crystal  space group  functional  result
TaZrN  P4/nmm  r2SCAN+rVV10  elongation of the equilibrium shape 1; flatness of the equilibrium shape 1.11; share of the equilibrium shape on its main form of face 36 %; mean surface energy of the equilibrium shape 2.394 J/m²; formation energy of a 5 nm particle -1.032 eV per atom; sphericity of the equilibrium shape 0.88
AlY4Se2  Cmcm  r2SCAN  elongation of the equilibrium shape 1.07; flatness of the equilibrium shape 1.026; share of the equilibrium shape on its main form of face 47 %; mean surface energy of the equilibrium shape 0.88 J/m²; formation energy of a 5 nm particle -1.094 eV per atom; sphericity of the equilibrium shape 0.92
VGa2O4  Imma  r2SCAN  elongation of the equilibrium shape 1.03; flatness of the equilibrium shape 1.21; share of the equilibrium shape on its main form of face 39 %; mean surface energy of the equilibrium shape 0.904 J/m²; formation energy of a 5 nm particle -2.061 eV per atom; sphericity of the equilibrium shape 0.91
Al3Ca3N5  P-1  r2SCAN  elongation of the equilibrium shape 1.3; flatness of the equilibrium shape 1.12; share of the equilibrium shape on its main form of face 19 %; mean surface energy of the equilibrium shape 1.44 J/m²; formation energy of a 5 nm particle -1.243 eV per atom; sphericity of the equilibrium shape 0.92
VCa2N3  C2/c  r2SCAN  elongation of the equilibrium shape 1.03; flatness of the equilibrium shape 1.19; share of the equilibrium shape on its main form of face 36 %; mean surface energy of the equilibrium shape 1.147 J/m²; formation energy of a 5 nm particle -1.276 eV per atom; sphericity of the equilibrium shape 0.87
TaCa3N3  Cmcm  r2SCAN  elongation of the equilibrium shape 1.18; flatness of the equilibrium shape 1.024; share of the equilibrium shape on its main form of face 31 %; mean surface energy of the equilibrium shape 0.93 J/m²; formation energy of a 5 nm particle -1.116 eV per atom; sphericity of the equilibrium shape 0.87
Pd5Fe2  C2/c  r2SCAN  elongation of the equilibrium shape 1.01; flatness of the equilibrium shape 1.04; share of the equilibrium shape on its main form of face 18 %; mean surface energy of the equilibrium shape 1.662 J/m²; formation energy of a 5 nm particle 0.060 eV per atom; sphericity of the equilibrium shape 0.95
CuBiS  Pnma  r2SCAN+rVV10  elongation of the equilibrium shape 1; flatness of the equilibrium shape 1.049; share of the equilibrium shape on its main form of face 31 %; mean surface energy of the equilibrium shape 0.45 J/m²; formation energy of a 5 nm particle -0.075 eV per atom; sphericity of the equilibrium shape 0.96
WDy6O12  R-3  r2SCAN  elongation of the equilibrium shape 1; flatness of the equilibrium shape 1.14; share of the equilibrium shape on its main form of face 65 %; mean surface energy of the equilibrium shape 1.02 J/m²; formation energy of a 5 nm particle -3.537 eV per atom; sphericity of the equilibrium shape 0.853
Ga2IrO6  Pnnm  r2SCAN  elongation of the equilibrium shape 1.09; flatness of the equilibrium shape 1.45; mean surface energy of the equilibrium shape 0.698 J/m²; formation energy of a 5 nm particle -1.297 eV per atom
PuMgO4  Cmmm  r2SCAN  elongation of the equilibrium shape 1.04; flatness of the equilibrium shape 1.35; share of the equilibrium shape on its main form of face 32 %; mean surface energy of the equilibrium shape 0.861 J/m²; formation energy of a 5 nm particle -2.688 eV per atom; sphericity of the equilibrium shape 0.91
Co(SCN)2  C2/m  r2SCAN+rVV10  elongation of the equilibrium shape 2.92; flatness of the equilibrium shape 1.37; share of the equilibrium shape on its main form of face 33 %; mean surface energy of the equilibrium shape 0.20 J/m²; formation energy of a 5 nm particle 0.162 eV per atom; sphericity of the equilibrium shape 0.72
TaTiSi  Fddd  r2SCAN  elongation of the equilibrium shape 1.01; flatness of the equilibrium shape 1.098; share of the equilibrium shape on its main form of face 23 %; mean surface energy of the equilibrium shape 2.55 J/m²; formation energy of a 5 nm particle -0.368 eV per atom; sphericity of the equilibrium shape 0.96
Al8Dy3Tb  R3m  r2SCAN  elongation of the equilibrium shape 1; flatness of the equilibrium shape 1; mean surface energy of the equilibrium shape 1.43 J/m²; formation energy of a 5 nm particle -0.371 eV per atom; sphericity of the equilibrium shape 0.98
NbCaN2  R-3m  r2SCAN  elongation of the equilibrium shape 1.07; flatness of the equilibrium shape 1; share of the equilibrium shape on its main form of face 100 %; mean surface energy of the equilibrium shape 0.876 J/m²; formation energy of a 5 nm particle -1.277 eV per atom; sphericity of the equilibrium shape 0.81
2H-TaS2  P63/mmc  r2SCAN+rVV10  elongation of the equilibrium shape 1; flatness of the equilibrium shape 4.76; share of the equilibrium shape on its main form of face 68 %; mean surface energy of the equilibrium shape 0.43 J/m²; formation energy of a 5 nm particle -1.111 eV per atom; sphericity of the equilibrium shape 0.64